Computed values

orthorhombic CHf₃Si in Cmcm; r2SCAN, intrinsic part, bands filled at 300 K; r2SCAN spin Hall conductivity with spin polarization parallel to the spin current: 80 ħ/e S/cm; r2SCAN SHC: -158 ħ/e S/cm
monoclinic Al₂C₂O₂ScY in Cm, treated as non-magnetic; r2SCAN meta-GGA; calculated band-gap energy: 0.92 eV